First-principles data

r²SCAN+rVV10 gives the etch step *RuO3 + *F → RuO3F(g) (the Ru is an adatom, and takes F from the terrace) on Ru(0001) + 4.0 F nm⁻² (terrace) (surface unit cell of 1.01 nm²) (remark: not checked against measurements; other bonds change too; the open-shell product is less sure) an energy of reaction with the products at infinite separation of 6.04 eV and an energy cost of releasing the gaseous product from its lowest adsorbed form found of 5.49 eV.
RPBE//rev-vdW-DF2 gives MoO3* → MoO2* + O* on Mo(110) (remark: this method puts whole depositions too far uphill) a reaction energy with each species adsorbed separately of -0.70 eV.